First-principles data

Ti3C2As (P6_3/mmc)
functional: DFT-r2SCAN
enthalpy of formation: -1.01 eV/atom

C10H8CdCl2I2N2 (P2_1/c)
functional: r2SCAN+rVV10
elastic stiffness constant C46: -6.0 GPa

Ti6Nb3Zn (P21/m)
functional: DFT-r2SCAN
Ti 3d PDOS at EF (states/eV/Ti atom): 0.88
Nb 4d PDOS at EF (states/eV/Nb atom): 0.80
Zn 3d PDOS at EF (states/eV/Zn atom): 0.014

SrIn(PO4)2 (C2/m)
functional: DFT-r2SCAN
volume: 13.8 Å³ per atom